Computed values

According to r2SCAN-D4//ωB97X-D3(BJ), the gas-phase dissociative ionization e⁻ + TaO(NH2)3 → TaO(NH2)2⁺ + NH2 + 2 e⁻ (remark: not checked against measurements) has a 0 K thermochemical threshold energy of 11.37 eV.
According to PBE0-D3(BJ)//ωB97X-D3(BJ), the gas-phase ion-pair formation e⁻ + EtPO3H2 → CH3CH2P(O)OH⁺ + OH⁻ + e⁻ (parent molecule: ethylphosphonic acid) (remark: not checked against measurements) has a 0 K thermochemical threshold energy of 10.77 eV.
According to r2SCAN-D4//ωB97X-D3(BJ), Cl⁻ production by DEA to gas-phase MoFCl with MoF as the neutral fragment (remark: not checked against measurements) has a 0 K thermochemical threshold energy of 0.50 eV.
At the r2SCAN-D4//ωB97X-D3(BJ) level, O⁻ production by DEA to gas-phase RuOCl2 with RuCl2 as the neutral fragment (remark: not checked against measurements; a ground state's spin is unsure) shows a 0 K thermochemical threshold energy of 3.11 eV.
At the ωB97M-V//ωB97X-D3(BJ) level, the gas-phase dissociative electron attachment e⁻ + ZrCl(NMe2)2 → ZrCl(NMe2)⁻ + NMe2 (remark: not checked against measurements) shows a 0 K thermochemical threshold energy of 3.11 eV.
At the r2SCAN-D4//ωB97X-D3(BJ) level, H⁻ production by DEA to gas-phase MoH2 with MoH as the neutral fragment (remark: not checked against measurements) shows a 0 K thermochemical threshold energy of 1.69 eV.
At the r2SCAN-D4//ωB97X-D3(BJ) level, the gas-phase ion-pair formation e⁻ + i-C3F7OCH3 → CH3OC(CF3)2⁺ + F⁻ + e⁻ (parent molecule: heptafluoroisopropyl methyl ether) (remark: not checked against measurements) shows a 0 K thermochemical threshold energy of 9.50 eV.
According to r2SCAN-D4//ωB97X-D3(BJ), the gas-phase dissociative electron attachment e⁻ + Rh(Me-amd)(CO) → Rh(CO) + Me-amd⁻ (Me-amd: N,N'-dimethylacetamidinato) (remark: not checked against measurements) has a 0 K thermochemical threshold energy of 1.68 eV.
At the PBE0-D3(BJ)//ωB97X-D3(BJ) level, the gas-phase dissociative electron attachment e⁻ + SiMeCl2 → SiMeCl⁻ + Cl (remark: not checked against measurements) shows a 0 K thermochemical threshold energy of 2.59 eV.
At the B2GP-PLYP-D3(BJ)//ωB97X-D3(BJ) level, the gas-phase dissociative ionization e⁻ + AsCl2(NHtBu) → AsCl(NHtBu)⁺ + Cl + 2 e⁻ (remark: not checked against measurements) shows a 0 K thermochemical threshold energy of 9.96 eV.
At the ωB97M-V//ωB97X-D3(BJ) level, the gas-phase ion-pair formation e⁻ + IrMeCl2 → IrCl2⁻ + CH3⁺ + e⁻ (remark: not checked against measurements) shows a 0 K thermochemical threshold energy of 8.94 eV.
According to CCSD(T)//ωB97X-D3(BJ), the gas-phase ion-pair formation e⁻ + SiMe2(tBu) → SiMe(tBu)⁺ + CH3⁻ + e⁻ (remark: not checked against measurements) has a 0 K thermochemical threshold energy of 10.17 eV.
At the PBE0-D3(BJ)//ωB97X-D3(BJ) level, O⁻ production by DEA to gas-phase Hf(O)H2 with HfH2 as the neutral fragment (remark: not checked against measurements) shows a 0 K thermochemical threshold energy of 6.41 eV.
At the ωB97M-V//ωB97X-D3(BJ) level, the gas-phase dissociative ionization e⁻ + SiMe2(tBu) → SiMe2⁺ + tBu + 2 e⁻ (remark: not checked against measurements) shows a 0 K thermochemical threshold energy of 9.89 eV.
According to r2SCAN-D4//ωB97X-D3(BJ), the gas-phase electron-impact dissociative ionization e + RuH(CO)3 → Ru(CO)3⁺ + H + 2e (remark: not checked against measurements) has a 0 K thermochemical threshold energy of 10.27 eV.
According to CCSD(T)//ωB97X-D3(BJ), the gas-phase ion-pair formation e⁻ + BMe2(NH3) → BMe2⁻ + NH3⁺ + e⁻ (remark: not checked against measurements) has a 0 K thermochemical threshold energy of 10.79 eV.